Within PBEsol ΔSCF on r2SCAN geometries, a Hf atom (bonded to 6 O at 2.02 to 2.21 Å and 1 H at 2.15 Å; bonded to the added H; 3.2 Å into the monoclinic HfO2(010) from the electrode's outer plane) at H on O's site (1.8 Å into the monoclinic HfO2(010) from the electrode's outer plane) in a stack of Mo(110)/monoclinic HfO₂(010)/Mo(110) with an excess of 5.6 O atoms nm⁻² (remark: atoms' shifts narrowly missed their lab check; one small model of the interface; a final state screened by an electron from the metal, up to 1 eV under the poorly screened one; the shift's zero is unsure by a few tenths of an eV; the frozen core made Hf's shifts 21% too large in test molecules) is found to have a binding-energy shift of the Hf 4f photoelectron line from its mean position in defect-free m-HfO₂(010) at 3–5.5 Å from the metal of -0.32 eV, a Hf 4f initial-state BE shift relative to the average for atoms between 3 and 5.5 Å from the metal in pristine monoclinic HfO₂(010) of -0.11 eV and a final-state relaxation contribution to the Hf 4f binding energy shift relative to the average for atoms 3 to 5.5 Å from the metal in pristine monoclinic HfO₂(010) of -0.21 eV. Within r2SCAN ΔSCF on HSE06 geometries, a Hf atom (bonded to 5 O at 2.02 to 2.18 Å; 2.1 Å from the defect's centre; 2.5 Å into the amorphous HfO2 from the interface) at an O vacancy (charge 0; 2.7 Å into the amorphous HfO2 from the interface) in a stack of (001)Si/HfO₂ structure (remark: atoms' shifts narrowly missed their lab check; one small model of the interface; the frozen core made Hf's shifts 21% too large in test molecules) is found to have a hafnium 4f binding energy minus its average over the interior of the amorphous HfO₂ lacking the defect of -0.63 eV.